Calculated properties

Formula & Symmetry & Case & Method & Remark & Result \\
\hline
Al2AgNi & #123 & Co incorporated on the Ni sublattice, 1 in 8 & r²SCAN & doubtful & average DOS within approximately ±0.4 eV of the Fermi level 0.295 states/eV per atom \\
V4PS8 & #216 & neutral vanadium on the S site (4-fold site), 26-atom cell, from the pure elements & GGA-PBEsol & - & formation enthalpy 2.0 eV \\
Ba3Ga2 & P4/mbm & - & DFT-LDA & - & average DOS within approximately ±0.4 eV of the Fermi level 1.199 states/eV per atom \\
PdSnSe3 & P21/m & sheet, 2 layers & r2SCAN+D3(BJ) & - & cleavage energy Ecl 0.4 J/m2 \\